Simulation summary

compound  symmetry  functional  ΔE<sub>f</sub> [eV per atom]
gallium niobium oxide GaNbO<sub>4</sub>  F-43m, no. 216  r2SCAN  -2.49